DFT results

TASK run on H interstitial near the interface between HfO2/SiO2 and Si0.75Ge0.25(001) strained to Si, 1.3 Å into the amorphous SiO2 from interface 1, the upper (001) face of Si0.75Ge0.25 against SiO2, bonded to 1 Si at charge +1, bonded to 1 Si at charge -1 (remark: one site in one model; a metastable level in HSE06; its rebonding leaves an atom further out short of a bond; not converged with the cell's size; the same calculation in HSE06 missed its lab check) finished: E(+1/0) − EV, with EV of Si0.75Ge0.25 = 0.08 eV
TASK run on Si dangling bond (backed by two Si and one O) with added O near the interface of SiO2 on Si0.75Ge0.25(001) strained to Si, 0.8 Å into the Si0.75Ge0.25 from interface 2 (remark: one site in one model; a lower structure may be missing; the passivant also bonds to other atoms; the same calculation in HSE06 missed its lab check) finished: E(0/-1) − EV, with EV of Si0.75Ge0.25 = 0.03 eV
HSE06 hybrid DFT run on Ni on Si's site near the interface of pseudomorphic Si0.75Ge0.25 on Si(001), 1.9 Å into the Si from interface 1, at a site bonded to 4 Si (remark: one site in one model) finished: E(0/-1) − EV, with EV of Si0.75Ge0.25 = 0.39 eV, CTL (0/-1) depth below the Si0.75Ge0.25 CBM = 0.52 eV, (0/-1) charge transition level above the Si VBM = 0.65 eV, trap level depth Ec − Et for the 0/-1 transition, relative to Ec of silicon = 0.48 eV, E(-1/-2) − EV, with EV of Si0.75Ge0.25 = 0.76 eV, CTL (-1/-2) depth below the Si0.75Ge0.25 CBM = 0.15 eV